1. Ba2H3NO6 (P-62m): PBE+D3(BJ) enthalpy of formation -1.61 eV/atom
2. NiB (Cmcm), (001) surface, 8.9 Å film: MACE-MPA-0 (machine-learned potential) surface formation energy 2.83 J/m^2
3. TiTaNbC3 (P3m1): WC electronic density of states near the Fermi level (within about 0.4 eV) 0.334 states/eV per atom
4. Zn2SeTe (P3m1): PET-OMat-S (machine-learned potential) atomic volume 26.6 Å³ per atom
5. rhombohedral ordered Hf0.6Zr0.4N (R-3m), neutral V_{Zr}, 30-atom supercell: DFT-r2SCAN electronic density of states near the Fermi level (within about 0.4 eV) 0.255 states/eV per atom
6. (101)-oriented tetragonal CuO surface (P42/mmc), 7.7-Å-thick slab: DFT-PBE mean nearest-neighbour distance 1.882 Å, distance between the top and bottom atomic planes of the slab 6.183 Å, min. internuclear distance 1.843 Å
7. LaIrSi3 (I4mm), neutral Ir vacancy, 25-atom cell, from the pure elements: optB88-vdW (remark: doubtful: it includes the strain energy of another functional's geometry) defect formation energy 3.47 eV
8. (010)-oriented monoclinic Fe2PtNi surface (C2/m), 6.7-Å-thick slab: DFT-PBE surface formation energy 2.03 J/m^2
9. rhombohedral ordered HgSe0.25Te0.75 (R3m), neutral V_{Te} (site 3 of 3), relative to the pure elements, supercell of 32 atoms: DFT (LDA) defect formation energy 2.78 eV
10. (010)-oriented monoclinic ordered Zr0.5Ti0.5N surface (C2/m), 4.7-Å-thick slab: DFT-PBEsol work function Φ 3.08 eV
11. rhombohedral SbBr3 (R-3), two-dimensional crystal, thickness of 4 layers: r²SCAN+D3(BJ) ionization potential 6.87 eV
12. TaMoS4 (P-6m2), In substituting for Mo, 1 in 4: DFT-PBEsol electronic density of states near the Fermi level (within about 0.4 eV) 0.590 states/eV per atom
13. GdSb, (001) thin film, roughly 9 angstroms thick: DFT (LDA) net spin moment 3.49 μB per atom
14. tetragonal Hf5TiN6 (P4/mmm), Zr_{Hf} (site 1 of 3), doped with 10% zirconium: DFT-PBEsol electronic density of states near the Fermi level (within about 0.4 eV) 0.329 states/eV per atom
15. HfPtS2Se2 (Imm2): DFT-PBE atomic volume 23.1 Å³ per atom
16. (11-20)-oriented WC-type NbN surface, 7.4-Å-thick slab: DFT-PBE work function Φ 4.07 eV; vs lab value: NbN (phase not stated): work function 3.92 eV